Simulation summary

We ran r²SCAN+rVV10 on layered hexagonal Al0.75Sc0.25N doped with 8.33 cat% Y, held flat (Al32Sc12Y4N48 SQS supercell, one configuration, coherent with wurtzite (0001) at -2% biaxial strain) and found that its Al effective coordination number is 3.2, its mean bond length around Al is 1.809 Å, its Y effective coordination number is 4.2, its mean bond length around Y is 2.133 Å, its Sc effective coordination number is 3.9 and its mean bond length around Sc is 2.010 Å.